With DFT-PBE, we obtain for GeSi₂C₂Sn (Imm2) an electronic DOS in a window of about ±0.2 eV centered on the Fermi energy of 0.276 states/eV per atom.